BaCo2Ga9 in P6/mmm, #191, neutral N_{i} defect, 24-atom cell, μi = μi(pure element)
functional: SevenNet-l3i5 (machine-learned potential)
formation energy: 0.16 eV

Ru4RhNi in P3m1, (11-20) surface, 8.0 Å film
functional: PBEsol
work function: 4.58 eV

LaRh2P2 in I4/mmm, neutral Rh vacancy (5-fold site), 30-atom cell, from the pure elements
functional: HSE06
remark: doubtful: it includes the strain energy of another functional's geometry
formation energy: 2.89 eV

MoIr2Rh4Ga in P4/mmm
functional: r2SCAN
volume: 14.0 Å³ per atom

Pb3CdSnS5 in R3m
functional: MACE-MPA-0 (machine-learned potential)
lowest optical phonon at the zone centre (negative if imaginary): 28.30 cm⁻¹

Mg8LaAg4 in I4/mmm, #139, Pb_{Ag} defect, 25% Pb-doped
functional: r2SCAN
density of states within about 0.4 eV of the Fermi level: 0.396 states/eV per atom

Y2Sc4O9 in Cm, #8, neutral Sc_{Y} defect (site 2 of 2), calculated in a cell of 30 atoms
functional: r2SCANh
calculated widest gap near the Fermi level: 5.040 eV
calculated gap between filled and empty levels: 5.040 eV

GeBiTe3 in P-31m, sheet, 4 layers
functional: r2SCAN+D3(BJ)-ATM
ionization potential: 5.12 eV

tribarium silicate (Ba3SiO5) in I4/mcm, #140, Ru_{Si} defect, 1 out of 4
functional: mBEEF
remark: doubtful: it includes the strain energy of another functional's geometry
substitution energy: 8.21 eV

Ni3Cu3Al2 in R3m, #160, neutral V_{Al} defect (8-fold site), 32-atom cell, μi = μi(pure element)
functional: PBEsol
formation energy: 2.32 eV

SrRh2SiGe in Cmme, #67, Sb_{Si} defect, 1 out of 6
functional: HSE12s
density of states within about 0.4 eV of the Fermi level: 0.389 states/eV per atom

YAg4Al8 in C2/m, #12, neutral V_{Ag} defect, 26-atom cell, μi = μi(pure element)
functional: LDA
remark: doubtful: it includes the strain energy of another functional's geometry
formation energy: 0.66 eV